DFT-PBEsol gives a two-dimensional crystal of MgO₆Sn₅ (remark: doubtful) a valence band maximum below the vacuum level of 5.40 eV. PBE+D3 predicts that CuGaI₄ in C2/m has a computed largest energy gap near the Fermi level of 1.971 eV and a computed energy gap between occupied and unoccupied states of 0.000 eV.